First-principles data

Calculations on the recoil ejection of H from the surface of rearranged form of bare monoclinic HfO2(001), then modified (added HCl: 0.9 per nm²) (kick along the outward normal to the H atom, which has 1 H-O bond to the surface and is outermost, 1.06 nm² cell at 0 K, one trajectory after a recoil of 5.566 eV) with r²SCAN molecular dynamics yield a restoring force on H at 1.82 fs of 5.73 eV/Å, a restoring force on H at 4.69 fs of 2.24 eV/Å, a restoring force on H at 9.85 fs of 0.47 eV/Å and a restoring force on H at 17.45 fs of 0.06 eV/Å.